Simulation summary

GLLB-SC run on B3BiAsSb (P3m1) finished: reciprocal of the direction-averaged inverse hole effective mass = 0.188 m_0
PET-OMAD-S+D3(BJ) (machine-learned potential) run on GaS, two-dimensional structure, uniaxial strain εyy = -1.5%, y in-plane and ⊥ shortest lattice vector finished: E_strain = 1.644 meV atom⁻¹, in-plane uniaxial stress (+ tensile, − compressive) = -1.267 N/m
hybrid DFT (HSE06) run on HfZrGeSnO8 (I-4) finished: computed lowest direct band-gap energy E_dir = 5.318 eV
PBE+D3 run on Sn2S2SeTe (P3m1), biaxially strained by +1% in the (0001) plane finished: electronic DOS in a window of about ±0.2 eV centered on the Fermi energy = 0.233 states/eV per atom, E_strain = 1.542 meV atom⁻¹, avg. in-plane stress (+ = tension) = 0.977 GPa
DFT (LDA) run on TiSi (Cmmm), uniaxial strain ∥ [100]: -1% (remark: without LO-TO splitting) finished: highest Γ-point phonon frequency = 371 1/cm
MACE-MPA-0 (machine-learned potential) run on Cs4BiTaCl12 (R-3m) (remark: doubtful: it relaxed to a cell whose proportions differ from the given one's by over 8%) finished: frequency of the lowest Γ-point optical mode (negative values denote imaginary frequencies) = -26.95 1/cm
DFT (PBEsol) run on ordered In0.5Ga0.5Sb (P3m1) finished: length of lattice vector a = 4.453 angstrom, c = 7.355 angstrom, ρ_calc = 5.627 g/cm^3, nearest-neighbor distance averaged over all atoms = 2.698 angstrom
DFT (LDA) run on TaWRu2 (Pmmm), at 15 GPa finished: atomic volume = 14.2 A^3/atom
PBE+D3(BJ) run on WSe3 (P-421m) (remark: doubtful: the gap is so narrow that the bands may be crossed or inverted) finished: computed lowest direct band-gap energy E_dir = 0.388 eV
DFT (PBEsol) run on SnGeSe2 (R-3m), +0.5% biaxial strain in the (0001) plane finished: computed bandgap = 0.00 eV
rev-vdW-DF2 run on WNbS4 (P-6m2) finished: atomic volume = 18.6 A^3/atom
DFT (PBEsol) run on HfTi3Si2Ge2 (Pm), uniaxial strain ∥ [100]: -3.6% finished: electronic DOS in a window of about ±0.2 eV centered on the Fermi energy = 0.292 states/eV per atom
DFT (PBEsol) run on Al3As2Sb (I-4m2) finished: formation enthalpy = -0.30 eV per atom
PBE+D3(BJ) run on VSnSe4 (P-3m1), ferromagnetic (0001) sheets with alternating magnetization finished: length of lattice vector a = 3.651 angstrom, c = 11.63 angstrom, ρ_calc = 6.005 g/cm^3, nearest-neighbor distance averaged over all atoms = 2.614 angstrom
DFT (LDA) run on TaW2Mo (C2/m), C2/m order with 67% unlike pairs finished: computed bandgap = 0.00 eV
DFT (PBE) run on AuAg (P-6m2) finished: formation enthalpy = -0.04 eV per atom; vs measured: Ag0.5Au0.5 (alloy, Fm-3m): formation enthalpy -0.95 kcal/mol (solid solution)